Computed values

tetragonal Ta5NbC4 (P4/m), under 3 GPa
functional: r2SCAN
density of states within about 0.2 eV of the Fermi energy: 0.393 states/eV per atom

tetragonal MoRh3Al2 (P4/mmm)
functional: PBEsol+SOC
density of states within about 0.2 eV of the Fermi energy: 0.391 states/eV per atom

rhombohedral PdNiO2 (R-3m), (0001) in-plane biaxial strain of +0.5%
functional: PBEsol
density of states within about 0.2 eV of the Fermi energy: 0.617 states/eV per atom
⟨v_F⟩: 3.095 10⁵ m/s
strain energy: 0.520 meV atom⁻¹
average of the two in-plane principal stresses (tension taken as positive): 1.524 GPa

L21 MnPd2In, under 5 GPa
functional: PBEsol
density of states within about 0.2 eV of the Fermi energy: 0.470 states/eV per atom
⟨v_F⟩: 6.859 10⁵ m/s
spin polarisation near the Fermi level: -22.60 %
maximum local spin moment: 3.801 μ_B
lab value: MnPd2In (cubic, Fm-3m) at ambient pressure: ordered moment 4.3 μB (for Mn, 4.2 K)

orthorhombic Sc4Nb3Se (Cmmm)
functional: HSE06
density of states within about 0.2 eV of the Fermi energy: 0.748 states/eV per atom

Mn3Mo (Immm), -2.4% biaxial strain in the (001) plane
functional: TM
density of states within about 0.2 eV of the Fermi energy: 1.147 states/eV per atom
⟨v_F⟩: 2.646 10⁵ m/s
spin polarisation near the Fermi level: 46.54 %
maximum local spin moment: 1.718 μ_B

tetragonal SrZn2SnGe (I4mm), using the SrZn2GaGe cell parameters
functional: r2SCAN
density of states within about 0.2 eV of the Fermi energy: 0.249 states/eV per atom
ħω_p (directional average): 3.844 eV
Drude ħω_p (ab-plane component): 4.143 eV
free-carrier plasma energy in the c direction: 3.163 eV
⟨ρλ⟩ (orientational average): 26.65 10⁻¹⁶ Ω m²
product of resistivity and electron mean free path in the ab plane: 24.64 10⁻¹⁶ Ω m²

hexagonal Cu6InSn (P-6m2), using the Ni6InSn cell parameters
functional: GAM
density of states within about 0.2 eV of the Fermi energy: 0.282 states/eV per atom

YMnCo4 (F-43m)
functional: r2SCAN
density of states within about 0.2 eV of the Fermi energy: 0.997 states/eV per atom
spin polarisation near the Fermi level: -73.32 %
maximum local spin moment: 3.960 μ_B

La2NiZn (R3m)
functional: PBEsol
density of states within about 0.2 eV of the Fermi energy: 0.897 states/eV per atom
⟨v_F⟩: 2.641 10⁵ m/s
isotropic shear modulus μ (Hill approximation): 12.48 GPa
Young's modulus E in the Hill approximation: 32.86 GPa
elastic tensor component C11: 76.06 GPa
elastic tensor component C12: 54.23 GPa

tetragonal TaNi (P4/nmm), (001) in-plane biaxial strain of +0.75%
functional: PBEsol
density of states within about 0.2 eV of the Fermi energy: 0.558 states/eV per atom
⟨v_F⟩: 4.380 10⁵ m/s
strain energy: 1.549 meV atom⁻¹
average of the two in-plane principal stresses (tension taken as positive): 2.303 GPa

A15 V3Au (Pm-3n)
functional: AM05
density of states within about 0.2 eV of the Fermi energy: 1.784 states/eV per atom